According to r²SCAN+rVV10, half-Heusler TaFeSb (+1.6% equibiaxial strain in (111)) has an atomic volume of 17.5 Å³ per atom.

At the PET-OMat-S+D3(BJ) (machine-learned potential) level, LaSi2NbO8 in I-4 shows an atomic volume of 10.8 Å³ per atom.